Cu3PS4 (copper(I) tetrathiophosphate) in P-43m, No. 215, neutral S-on-Cu antisite defect, 32-atom supercell, elemental reference states; PET-OMat-S (machine-learned potential); energy of formation: 2.0 eV
Li2TeF6 in P312, No. 149; SevenNet-l3i5 (machine-learned potential); bulk elastic modulus: 33 GPa
WTi2O6 in P-31m, No. 162, (10-10) facet, 12.9 Å thick layer; HSEsol; calculated E_gap: 0.0 eV
ordered Si0.5Ge0.25Sn0.25 in Pmm2, No. 25, neutral Sn vacancy defect, +1.5% equibiaxial strain parallel to (001) ({001} of the underlying tetragonal lattice), 32-atom simulation cell, pure elements as reservoirs; DFT-PBEsol; energy of formation: 2.7 eV